SevenNet-0 (machine-learned potential) predicts that HfZr2TiN4 in Pmmm has a bulk modulus of 269 GPa.

DFT (r2SCAN) gives BaMg2As2 in C2/m a bulk modulus of 50 GPa.

DFT (PBEsol) predicts that KZrO3 in C2/m has a bulk modulus of 105 GPa.

DFT (r2SCAN) gives Ba4SiGe3O12 in P1 a bulk modulus of 57 GPa.

rVV10 predicts that HfRuI4Br2 in C2/m has a bulk modulus of 17 GPa.

DFT (PBEsol) predicts that YVCu2Te4 in P2/m has a bulk modulus of 50 GPa.

PET-MAD-S 1.6 (machine-learned potential) gives Sn2PbZnSeTe3 in Amm2 a bulk modulus of 26 GPa.

DFT (PBEsol) predicts that Ti6InSn in Pm-3 has a bulk modulus of 121 GPa.

DFT (PBEsol) predicts that NbB3 in R-3m has a bulk modulus of 248 GPa.

DFT (PBEsol) gives Fe3GaSn2 in P6/mmm a bulk modulus of 130 GPa.

DFT (PBEsol) gives BaGa2Al4 in Cmmm a bulk modulus of 55 GPa.

EAM (force field) gives FeCu3 in P4/mmm (remark: doubtful) a bulk modulus of 130 GPa.

DFT (PBEsol) gives Zr3Pt4P4 in I-42m a bulk modulus of 133 GPa.

DFT (PBEsol) gives CsK3Pb4O6 in R3 a bulk modulus of 21 GPa.

DFT (PBEsol) predicts that InGa5P6 in R3 has a bulk modulus of 81 GPa.

DFT (PBEsol) gives VMo5Al2 in P-4m2 a bulk modulus of 231 GPa.

DFT (PBEsol) gives RbPtO6Cl in P312 a bulk modulus of 65 GPa.

DFT (PBEsol) gives In2GaAlSb3P in Cm a bulk modulus of 52 GPa.

DFT (r2SCAN) gives GaAl4As2Sb3 in I-4m2 a bulk modulus of 62 GPa.

BLYP gives BaSrF2 in R-3m a bulk modulus of 37 GPa.

DFT (PBEsol) gives RbTlSiSe3 in P1 a bulk modulus of 13 GPa.

N12 gives Cs2MgZnAg2Se4 in C222 a bulk modulus of 18 GPa.

PET-OMAD-S (machine-learned potential) predicts that Ga2B2As3Sb in Cm has a bulk modulus of 84 GPa.

DFT (PBEsol) predicts that ZnAl2SnP4 in I-42m has a bulk modulus of 80 GPa.

DFT (r2SCAN) gives BaLaMg2 in P4/mmm a bulk modulus of 25 GPa.

DFT (PBEsol) predicts that Ti3VC2Ge2 in P3m1 has a bulk modulus of 178 GPa.

PET-OMAD-S (machine-learned potential) predicts that MgLa2HfO6 in R-3 has a bulk modulus of 114 GPa.

DFT (PBEsol) gives Ti2PdAl3 in R-3m a bulk modulus of 124 GPa.

DFT (r2SCAN) predicts that zircon-type BTaO4 has a bulk modulus of 299 GPa.

DFT (PBEsol) gives Pt2PdAl in Fmmm a bulk modulus of 227 GPa.

DFT (PBEsol) gives Tl2AgIrCl6 in P-3m1 a bulk modulus of 14 GPa.

DFT (PBEsol) gives MgScCo4 in F-43m a bulk modulus of 143 GPa.